Calculated properties

PBEsol+D3(BJ) predicts that Mg2ZnHgSeTe3 (Aem2) has a harmonic average of the effective mass of holes over crystal directions of 0.238 m_e.
PBEsol predicts that W2GeSi3 (Cmmm) has a compression modulus of 223 GPa.
HSE06@PBE gives a (010) slab of InI (Cmcm, #63) (6.2 Å film) a calculated minimum direct energy gap of 2.772 eV.
PBEsol gives a (11-20) slab of Ti2Co3Al3 (R3m, #160) (4.1 Å film) a DOS within ~0.2 eV of EF of 1.081 states/eV per atom, a DOS spin polarization near EF of -31.96 % and a maximum atom-resolved spin moment of 1.827 μB.
r2SCAN gives an indium-for-silicon substitution in ordered Si0.125Ge0.875 (P3m1, #156) (1 in 4) a calculated gap between the highest occupied and lowest unoccupied levels of 0.000 eV.
PBE gives a (100) slab of HgTeWO6 (P-421m, #113) (10.6 Å film) an EA of 5.13 eV.
PW91 predicts that ordered Si1.5Ge0.5C (Pm, #6) has a DOS within ~0.4 eV of EF of 0.102 states/eV per atom.
PET-OMat-S (machine-learned potential) predicts that a (110) slab of zinc-blende ScN (F-43m, #216) (6.8 Å film) has a surface energy per unit area of 1.51 J m-2.
LDA predicts that a neutral palladium-on-zirconium antisite defect (10-fold site) in Zr2PdNiSn2 (R3m, #160) (24-atom cell, from the pure elements) (remark: doubtful: it includes the strain energy of another functional's geometry) has a formation energy E_f of 3.51 eV.
PBE predicts that the (11-20) surface of TaNb2HfC3 (R3m) (6.3 Å film) has a surface energy per unit area of 3.00 J m-2.
optB88-vdW predicts that a 2D slab of BiSbBr6 (R3, #146) (3 layers) has a calculated minimum direct energy gap of 2.411 eV.
PBE+D3(BJ) gives a neutral vacancy on the molybdenum sublattice in TaMoSe4 (P-6m2, #187) (24-atom cell) an average outward displacement of the defect's nearest neighbors of -0.016 angstrom and a maximum host-atom displacement Δr_max of 0.028 angstrom.
MS2 gives a zirconium-for-tantalum substitution in HfTa2NbC4 (Cmmm, #65) (25% Zr) a DOS within ~0.4 eV of EF of 0.285 states/eV per atom.
PBEsol gives a (11-20) slab of AgCuI2 (P3m1, #156) (4.3 Å film) an EA of 2.94 eV.
PBE predicts that a neutral carbon interstitial in Na2Sr2CS (P-6, #174) (36-atom cell) (remark: doubtful) has a net spin magnetic moment per cell of 0.445 μB and a maximum atom-resolved spin moment of 0.031 μB.
LDA gives a (11-20) slab of CdSnPAs (R3m, #160) (6.4 Å film) a work function φ of 5.19 eV.